MACE-MPA-0 (machine-learned potential) run on CaPdRuSi2 (I-4m2) finished: Hill shear modulus = 49.54 GPa, polycrystalline Young's modulus (Hill) = 128.9 GPa, elastic stiffness c11 = 171.6 GPa, elastic stiffness c12 = 74.80 GPa, elastic stiffness c13 = 80.62 GPa, elastic stiffness c33 = 159.1 GPa
r2SCAN meta-GGA run on chalcopyrite AgTlSe2 finished: wavenumber of the lowest-lying optical phonon at the Brillouin zone centre (negative if imaginary) = 23.93 cm⁻¹
DFT (PBEsol) run on K2Li2PtO4 (C2/m), -0.5% uniaxial strain along [001] finished: calculated smallest direct gap = 1.374 eV
DFT (PBEsol) run on MgHg2SSe2 (Cmc21, no. 36) (remark: without LO-TO splitting) finished: top zone-centre optical mode = 347 cm⁻¹
MACE-MPA-0 (machine-learned potential) run on MgLaAgSi2 (I-4m2) finished: formation energy per atom = -0.51 eV atom⁻¹
r2SCAN meta-GGA run on L13 Pt3Cu finished: formation energy per atom = -0.14 eV atom⁻¹
DFT (PBEsol) run on PtIr2Cu3 (P-6m2) finished: formation energy per atom = 0.06 eV atom⁻¹
r2SCAN meta-GGA run on KNaPb2Br6 (R3) (remark: without LO-TO splitting) finished: top zone-centre optical mode = 145 cm⁻¹
MACE-MPA-0 (machine-learned potential) run on AgYAl (P63/mmc, no. 194) finished: Hill shear modulus = 34.91 GPa, polycrystalline Young's modulus (Hill) = 87.88 GPa, elastic stiffness c11 = 132.1 GPa, elastic stiffness c12 = 49.87 GPa, elastic stiffness c13 = 39.13 GPa, elastic stiffness c33 = 64.77 GPa
HSE06 hybrid DFT run on In7PSb6 (I-4m2, no. 119) finished: calculated smallest direct gap = 0.283 eV
r²SCAN+D3(BJ) run on Hf3S2SeTe3 (R3, no. 146), -1% equibiaxial strain in (0001) (remark: without LO-TO splitting) finished: top zone-centre optical mode = 285 cm⁻¹
MACE-MPA-0 (machine-learned potential) run on MoIr (P4/mmm, no. 123) finished: wavenumber of the lowest-lying optical phonon at the Brillouin zone centre (negative if imaginary) = 119.3 cm⁻¹